Computed values

According to DFT-r2SCAN, monoclinic CuSeF (space group P2/m, #10) has a Weiss temperature θW of -3.7 K.